crystal; space group; case; method; remark; result; experiment
W-Co-Ni compound WCo2Ni; No. 139; -; EAM (force field); doubtful: it relaxed to a cell whose proportions differ from the given one's by over 8%; lowest ω_opt(Γ) (< 0 if imaginary) 126.6 1/cm; -
Cu2Ga2Al; P-3m1; -; DFT-PBEsol; -; lowest ω_opt(Γ) (< 0 if imaginary) 90.78 1/cm; -
SrSiO3; Pm-3m; at 10 GPa; r2SCAN+D4; -; "lowest ω_opt(Γ) (< 0 if imaginary) 277.8 1/cm; mean clamped-ion dielectric constant 3.640; n_avg (long-wavelength limit, mean over directions) 1.908; signed birefringence (nε − nω) 0.000"; SrSiO3 (monoclinic) at ambient pressure: refractive index = 1.637 (at 589 nm, larger of two listed indices)
Cl3 Si1; No. 148; -; PET-OMAD-S+D3(BJ) (machine-learned potential); -; lowest ω_opt(Γ) (< 0 if imaginary) 33.20 1/cm; -